At the PBE+D3 level, the (111) Cu surface (12.6-Å-thick slab) (remark: doubtful: it includes the strain energy of another functional's geometry) shows a surface formation energy of 2.08 J/m2. Experiment gives Cu (Fm-3m) a mean surface energy of 1.67 J/m².
At the MACE-MPA-0 (machine-learned potential) level, the (100) InGaP2 surface in Pmn2_1, #31 (4.0-Å-thick slab) shows a surface formation energy of 0.54 J/m2.
According to PET-MAD-S 1.6 (machine-learned potential), the (11-20) GeSnC2 surface in R3m, #160 (3.4-Å-thick slab) has a surface formation energy of 0.80 J/m2.
According to GGA-PBE, the (10-10) surface of wurtzite MgTe in P63mc (8.0 Å film) has a surface formation energy of 0.28 J/m2.
According to SevenNet-0 (machine-learned potential), the (100) surface of HFeSe2 in Pnma (6.0 Å film) has a surface formation energy of 0.17 J/m2.
At the MACE-MPA-0 (machine-learned potential) level, the (110) fct PtFe surface (9.5-Å-thick slab) shows a surface formation energy of 2.05 J/m2.
According to GGA-PBE, the (110) Hf2VRh surface in P4/mmm, #123 (9.1-Å-thick slab) (remark: doubtful: it includes the strain energy of another functional's geometry) has a surface formation energy of 1.88 J/m2.
At the PET-MAD-S 1.6 (machine-learned potential) level, the (010) HfZrO4 surface in P2_1/m, #11 (7.1-Å-thick slab) shows a surface formation energy of 1.23 J/m2.
According to GGA-PBEsol, the (100) tetragonal SrHfO3 surface (5.7-Å-thick slab) has a surface formation energy of 1.18 J/m2.
According to GGA-PBE, the (010) surface of Zn2SnO4 in Pbam (9.7 Å film) has a surface formation energy of 0.41 J/m2.
At the GGA-PBE level, the (110) surface of zinc-blende MgSe in F-43m (10.5 Å film) shows a surface formation energy of 0.45 J/m2.
According to PET-OMat-S (machine-learned potential), the (110) GaAs surface (6.0-Å-thick slab) has a surface formation energy of 0.58 J/m2. When it is measured, the surface energy is 0.73 J/m² (single crystal, (110) face, indentation bend fracture).
At the GGA-PBE level, the (001) Pt2Mo-type MoNi2 surface in Immm, #71 (15.2-Å-thick slab) (remark: doubtful: it includes the strain energy of another functional's geometry) shows a surface formation energy of 2.53 J/m2.
According to GGA-PBEsol, the (010) Sn3Te2 surface in P2_1/m, #11 (6.0-Å-thick slab) (remark: doubtful: it includes the strain energy of another functional's geometry) has a surface formation energy of 0.32 J/m2.
At the MACE-MPA-0 (machine-learned potential) level, the (11-20) InGaN2 surface in P3m1, #156 (10.1-Å-thick slab) shows a surface formation energy of 1.16 J/m2.
According to PW91, the (001) surface of wilkmanite (Ni3Se4) in C2/m, #12 (15.8-Å-thick slab) has a surface formation energy of 0.97 J/m2.